Simulation summary

According to r2SCAN-D4//ωB97X-D3(BJ), ion-pair production in the gas phase (e + NbO(OH)₃ → Nb(OH)₃⁺ + O⁻ + e) (remark: not checked against measurements) has a thermochemical threshold Eth(0 K) of 12.77 eV.

According to B2GP-PLYP-D3(BJ)//ωB97X-D3(BJ), the gas-phase dissociative ionization e⁻ + MeOCH2CH2OMe → CH3OCH2CH2O⁺ (as loosely held pieces) + CH3 + 2 e⁻ (parent molecule: 1,2-dimethoxyethane) (remark: this method's mean absolute error is over its lab check's limit) has a thermochemical threshold Eth(0 K) of 9.03 eV.

At the CCSD(T)//ωB97X-D3(BJ) level, the dissociative attachment process e + BFBr → F + BBr⁻ in the gas phase (remark: not checked against measurements) shows a thermochemical threshold Eth(0 K) of 5.19 eV.

According to B2GP-PLYP-D3(BJ)//ωB97X-D3(BJ), the gas-phase dissociative ionization e⁻ + TaMeCl4 → TaCl4⁺ + CH3 + 2 e⁻ (remark: not checked against measurements) has a thermochemical threshold Eth(0 K) of 9.41 eV.

At the PBE0-D3(BJ)//ωB97X-D3(BJ) level, the dissociation of an isolated MoH(CO)₃ molecule into Mo(CO)₃ and H⁻ upon capture of a free electron (remark: not checked against measurements) shows a thermochemical threshold Eth(0 K) of 1.07 eV.

At the PBE0-D3(BJ)//ωB97X-D3(BJ) level, the gas-phase dissociative ionization e⁻ + SiH2(vinyl) → SiH(vinyl) + H⁺ + 2 e⁻ (remark: not checked against measurements) shows a thermochemical threshold Eth(0 K) of 16.55 eV.

According to r2SCAN-D4//ωB97X-D3(BJ), the gas-phase dissociative electron attachment e⁻ + BMeF → BMe + F⁻ (remark: not checked against measurements) has a thermochemical threshold Eth(0 K) of 3.07 eV.

At the PBE0-D3(BJ)//ωB97X-D3(BJ) level, the gas-phase dissociative electron attachment e⁻ + TeH(tBu) → TeH + tBu⁻ (remark: not checked against measurements) shows a thermochemical threshold Eth(0 K) of 2.14 eV.